First-principles data

* palladium diphosphide (PdP₂) (#15), carriers: electrons: full matrix elements in PBEsol, on HSE06's bands electron mobility from full matrix elements 1400 cm²/(V s)